Computed values

calcium lanthanum tantalum oxide Ca$_2$LaTaO$_6$ in No. 12 / HSE06 / calculated energy gap: 4.96 eV